Simulation summary

Calculations on tetragonal V5Se4 [I4/m, tetragonal] with PBEsol+DMFT yield a highest long-lived on-site d-electron moment in the paramagnetic (PM) phase of 0.389 μB, a maximum equal-time d-shell moment of 1.939 μB and a quasiparticle mass enhancement of 1.423.
Calculations on orthorhombic GdCoPbSi2 [Aem2, orthorhombic] (pressurized to 7.5 GPa) with DFT-PBEsol yield a volume of 17 Å³ per atom.
With MACE-MPA-0 (machine-learned potential), we obtain for orthorhombic ScInGa2S6 [Imm2, orthorhombic] (remark: without LO-TO splitting) a maximum zone-center phonon frequency (no LO-TO splitting) of 376 cm^-1.
Calculations on CsZn4P2As [P4/mmm] with MS0 yield a calculated energy band gap of 0.2 eV.
Calculations on tetragonal Mn2Pt2PdNi [P4mm, tetragonal] with PET-OMat-S (machine-learned potential) yield an isotropic shear modulus μ (Hill approximation) of 58.22 GPa, a Hill Young's modulus EH of 154.1 GPa, a c11 of 218.3 GPa, a c12 of 81.55 GPa, a c13 of 131.4 GPa and a c33 of 183.8 GPa.
With rVV10, we obtain for monoclinic Ta4ReTe10 [Cm, monoclinic] (ε_biax = +2% in the (001) plane) a N(E) within ~0.4 eV of EF of 0.561 states/eV per atom, an energy relative to the unstrained structure of 5.246 meV/atom and an average in-plane normal stress (+ tensile, − compressive) of 1.498 GPa.
With DFT-r2SCAN, we obtain for orthorhombic Cd2Hg3S2Te3 [Imm2, orthorhombic] (pressurized to 1.5 GPa) a lattice parameter along the a axis of 4.112 Å, a lattice constant b of 5.791 Å, a lattice constant c of 20.89 Å, a D_calc of 8.503 g/cm3, an average nearest-neighbor distance ⟨dNN⟩ of 2.812 Å and a shortest Hg–neighbor distance in the first coordination shell of 2.752 Å.
Calculations on cubic CsVCl6 [F-43m, cubic] with DFT-PBEsol yield a heat of formation of -1.3 eV/atom.
With DFT-HSE06, we obtain for monoclinic RuAg2O2F4 [C2/m, monoclinic] a calculated energy band gap of 1.9 eV.
Calculations on TiRh7 [Fm-3m] (+1% biaxial strain in the (110) plane) with DFT-r2SCAN yield a volume of 14 Å³ per atom.
With DFT-HSE06, we obtain for Ti6C3S2 [C2/m] (+2% biaxial strain in the (100) plane, other dimensions held) a N(E) within ~0.4 eV of EF of 0.372 states/eV per atom, an energy relative to the unstrained structure of 11.75 meV/atom and an average in-plane normal stress (+ tensile, − compressive) of 6.945 GPa.
Calculations on orthorhombic WTi2Al3 [Amm2, orthorhombic] with PET-OMat-S (machine-learned potential) yield a heat of formation of -0.2 eV/atom.